According to vdW-DF, LaYAu8Ag4 (No. 123) (remark: doubtful: it includes the strain energy of another functional's geometry) has a LaAu4Ag2–YAu4Ag2 mixing energy (I4/mmm endmembers as reference) of 1.237 meV/atom.